At the rev-vdW-DF2//r²SCAN+rVV10 level, the removal of one surface atom as NH3(g) on GaN(0001) with 0.75 ML F (relative to top-layer Ga) and 3.8 HF nm⁻² adsorbed (cell area 1.05 nm²) (remark: not checked against measurements; a rebuilt layer, which a real surface needn't reach; an upper bound; the polar slab has an unscreened field) shows a removal energy at the easiest site found, with any ligands taken from the surface of 1.90 eV.